First-principles data

Pb3Cu3Se5Te in No. 156; r²SCAN; energy of formation: -0.26 eV/atom
C42H24N16O2 in No. 2; rVV10; energy of formation: 0.01 eV/atom
W3HfC2N2 in No. 12; PBEsol; energy of formation: -0.46 eV/atom
TiZr2S4Se2 in No. 8; rev-vdW-DF2; energy of formation: -1.51 eV/atom
CaCuFeP2 (calcium copper iron phosphide) in No. 119; MACE-MPA-0 (machine-learned potential) (remark: not the ground state); energy of formation: -0.62 eV/atom
Ru6AlSi in P4/mmm; PET-OMat-S (machine-learned potential); energy of formation: 0.02 eV/atom
InHgPS in No. 160; PBEsol; energy of formation: -0.23 eV/atom
KLiPb2S3 in Cm; r²SCAN; energy of formation: -0.95 eV/atom